Simulation summary

When a complex of S substituting for O and F at an interstitial site (S_{O}–F_{i}) in monoclinic HfO2 (#14) (charge 0, spin 1/2, on the O site with 3 Hf at a mean 2.08 Å, about C1 symmetry, nucleus: S with 3 O at 2.24 to 2.53 Å, 4 Hf at 2.45 to 2.64 Å and 1 F at 2.54 Å, part of the defect and with the most spin) is calculated with DFT-HSE06 (remark: this charge is never the stable one; the isotropic part lacks core polarization), the ³³S A-tensor eigenvalue with the smallest absolute value is -33.0 MHz, the principal component of A(³³S) with the second-largest magnitude is -33.6 MHz and the sulfur-33 hyperfine interaction principal value of greatest magnitude is 144 MHz.
When a complex of As substituting for Si and S substituting for O (As_{Si}–S_{O}) in α-quartz SiO2 (#154) (charge 0, spin 1/2, about C1 symmetry, nucleus: S with 1 Si at 2.07 Å and 1 As at 2.34 Å, part of the defect and with the most spin) is calculated with DFT-HSE06 (remark: the isotropic part lacks core polarization), the ³³S A-tensor eigenvalue with the smallest absolute value is -31.6 MHz, the principal component of A(³³S) with the second-largest magnitude is -32.2 MHz and the sulfur-33 hyperfine interaction principal value of greatest magnitude is 116 MHz.